[LDA] Y3InN2 (P63/mmc), neutral yttrium-on-indium antisite (Y_In), 36-atom supercell, elemental reference states (remark: doubtful: it includes the strain energy of another functional's geometry): formation energy = 1.31 eV
[GGA-PBEsol] NbRu2Fe (P4/mmm), (110) slab, 4.4 Å thick film: magnetic moment per atom = 0.83 μ_B/atom